First-principles data

With LDA, we obtain for monoclinic Sn3GeSi2 in Cm a calculated electronic gap between occupied and empty levels of 0.052 eV.

Calculations on hexagonal Sc2Co3In in P63/mmc with PBEsol yield an average volume per atom of 15.0 Å³/atom.

With PBEsol, we obtain for the (110) surface of tetragonal Ti4MoCo3 in P4/mmm (4.3 Å film) (remark: doubtful) a D(E) averaged from about 0.2 eV below to about 0.2 eV above EF of 1.079 states/eV per atom.

With HSE06, we obtain for silver at the iron position (next to 4 B, 8 Co, 1 Fe and 2 Ni) in orthorhombic Fe3Co4NiB4 in Cmm2 (1 in 9) a D(E) averaged from about 0.4 eV below to about 0.4 eV above EF of 0.247 states/eV per atom, a spin polarization P close to the Fermi level of -5.08 %, a cell spin magnetic moment of 40.09 Bohr magnetons and a largest local magnetic moment (spin contribution) of 3.095 Bohr magnetons.

With r2SCAN, we obtain for gold at the palladium position in tetragonal MgPtPd2 in P4/mmm (1 in 16) a D(E) averaged from about 0.4 eV below to about 0.4 eV above EF of 0.766 states/eV per atom.

Calculations on orthorhombic Cd2Hg3S3Se2 in Imm2 with r2SCAN yield an E_f of -0.45 eV atom⁻¹.

With r2SCAN, we obtain for Ta substituting for W in WIr3 in Pm-3m (1 in 8) a lattice parameter a of 3.881 Å, an average nearest-neighbor distance at the 12-coordinate dopant site of 2.765 Å and a per-atom volume change ΔV/V0 of 0.287 %.

With r2SCAN, we obtain for monoclinic Ag2Cu3Al5 in Cm an E_f of -0.12 eV atom⁻¹.

With HSE06, we obtain for the (100) surface of tetragonal Ag2InBS4 in I-4 (5.5 Å film) a calculated minimum direct band gap of 2.129 eV.

Calculations on orthorhombic Mg2Zn6Se3STe4 in Fmm2 with SevenNet-l3i5 (machine-learned potential) yield an average volume per atom of 27.0 Å³/atom.

Calculations on VCr3 in Cmcm with r2SCAN yield a lattice parameter a of 5.721 Å, a b of 8.090 Å, a length of lattice vector c of 4.050 Å, a crystallographic density Dx of 7.333 g/cm³, a mean nearest-neighbour (NN) spacing of 2.470 Å and a minimum distance between any two atoms of 2.470 Å.

Calculations on the (110) surface of FeN4 in P-1 (3.6 Å film) with MVS yield a total magnetic moment per atom of 0.40 Bohr magnetons per atom.

Calculations on the (100) surface of orthorhombic Co3NiSiGe in Pmn21 (7.4 Å film) with PBEsol yield a total magnetic moment per atom of 0.39 Bohr magnetons per atom.

Calculations on LaPd2Rh2Hg in Imm2 with MACE-MPA-0 (machine-learned potential) yield a K0 of 111 GPa.

Calculations on tetragonal ZrCo4Ge6 in I-42m with SevenNet-l3i5 (machine-learned potential) yield an elastic stiffness c44 of 34.42 GPa, a ν (Hill average) of 0.360, an aggregate compressional wave velocity VP of 4.746 km s⁻¹, a shear sound speed (polycrystalline) of 2.219 km s⁻¹ and a Debye temperature from elastic wave velocities of 300.0 K.

Calculations on ScPtZn in Cmcm with r2SCAN yield a D(E) averaged from about 0.4 eV below to about 0.4 eV above EF of 0.458 states/eV per atom.